compound	symmetry	system	functional	remark	surface energy γ [J/m2]
PdIn₂	Fddd, No. 70	(010) surface plane, 12.3 Å film	MACE-MPA-0 (machine-learned potential)	-	0.64
Pt5Al	C2/m	(100) surface, 22.9 Å film	HSE06	doubtful: it includes the strain energy of another functional's geometry	1.64
ZrTiGe	I4/mmm, No. 139	(001) surface plane, 7.4 Å film	BEEF-vdW	doubtful: it includes the strain energy of another functional's geometry	1.73
MgAgCl₃	P3̄1m, No. 162	(101̄0) surface plane, 22.7 Å film	PBEsol	-	0.26